[DD-r2SCAN + one-dimensional multiphonon theory with HSE06 coupling] 4H-silicon carbide (P63mc), Se_C defect, on the hexagonal site of C, net spin 0 μB at charge +2 and 1 μB at charge +1 (remark: from an extrapolated curve; near or past the s-wave limit, so it only shows fast capture; such values missed their lab check badly, and real capture can be far faster): direct non-radiative multiphonon capture cross-section for electrons at 300 K, defect initially in charge state +2 = 6.8e-14 cm²